| Compound | Space group | Case | Theory | Remark | Exfoliation energy per unit area (HSE06+TS-vdW) [meV/Å²] |
|---|---|---|---|---|---|
| Mo2Sb2O11 | R32 | scheme: MBD-FI, parts: layers | HSE06+TS (on r2SCAN+rVV10's structures) | - | 28.7 |
| 2H-WS2 | P63/mmc | scheme: MBD-FI, parts: layers | HSE06+TS (on r2SCAN+rVV10's structures) | - | 34.6 |
| SnNaP | R3m | scheme: MBD-FI, parts: layers | HSE06+TS (on r2SCAN+rVV10's structures) | unreliable with an alkali metal | 102.7 |
| Ge3As2Te6 | P63mc | scheme: MBD-FI, parts: layers | HSE06+TS | - | 16.7 |
| Sc9K2Te10 | P-3m1 | scheme: MBD-FI, parts: layers | HSE06+TS (on r2SCAN+rVV10's structures) | unreliable with an alkali metal | 101.6 |
| Ir4Zr2Li3Te12 | P2/m | scheme: MBD-FI, parts: layers | HSE06+TS (on r2SCAN+D4's structures) | unreliable with an alkali metal | 42.8 |
| Nb5S8F2 | R3m | scheme: MBD-FI, parts: layers | HSE06+TS (on r2SCAN+rVV10's structures, with its gain from restacking) | - | 15.7 |
| tin sesquioxide | R-3 | scheme: MBD-FI, parts: layers | HSE06+TS (on r2SCAN+rVV10's structures) | - | 18.1 |